DFT results

crystal; system; method; remark; result
gaseous Cr(CO)4(SMe2)⁻; doublet, anion of: tetracarbonyl(dimethyl sulfide)chromium; ωB97X-D3(BJ); -; "Hirshfeld charge on the Cr atom 0.09 e; least positive Hirshfeld charge on one carbonyl ligand -0.33 e; most positive Hirshfeld charge on one carbonyl ligand -0.28 e; Hirshfeld charge on the dimethyl sulfide ligand 0.11 e; Hirshfeld spin population on the Cr atom 0.45; lowest Hirshfeld spin population on one carbonyl ligand -0.01"
gaseous CrO2(OH)(OiPr)⁺; doublet, cation of: hydroxo(isopropoxo)dioxochromium; ωB97X-D3(BJ); the ion is at best metastable; "Hirshfeld charge on the Cr atom 0.88 e; Hirshfeld charge on each lone O on the central Cr -0.20 e; Hirshfeld charge on the hydroxo ligand -0.01 e; Hirshfeld charge on the isopropoxo ligand 0.53 e; Hirshfeld spin population on the Cr atom -0.08; Hirshfeld spin population on each lone O on the central Cr 0.05"
gaseous Cr(CO)5(N2)⁺; doublet, cation of: pentacarbonyl(dinitrogen)chromium; ωB97X-D3(BJ); -; "Hirshfeld charge on the Cr atom 0.31 e; least positive Hirshfeld charge on one carbonyl ligand 0.10 e; most positive Hirshfeld charge on one carbonyl ligand 0.13 e; Hirshfeld charge on the dinitrogen ligand 0.15 e; Hirshfeld spin population on the Cr atom 0.88; lowest Hirshfeld spin population on one carbonyl ligand 0.01"